ordered Ti0.25Zr0.75Co in Pmmm / EAM (force field) (remark: doubtful: it relaxed to a cell whose proportions differ from the given one's by over 8%) / volume 16 Å3/atom
AlO in Imm2, on the lattice of GaO / DFT (PBEsol) (remark: doubtful) / effective mass of electrons 0.35 mₑ